DFT results

- BaAgInBi (Cmcm): r2SCAN meta-GGA energy of formation -0.53 eV/atom
- Li3PO2S2 (Pbca): r²SCAN+rVV10 energy of formation -1.83 eV/atom
- Sc2W2AlC2N (P63/mmc): r2SCAN meta-GGA energy of formation -0.80 eV/atom
- Sr2Tl5In (Amm2): DFT (PBEsol) energy of formation -0.32 eV/atom